First-principles data

PBEsol predicts that Hf3TiC3N (space group Amm2) has a calculated band-gap energy of 0.00 eV.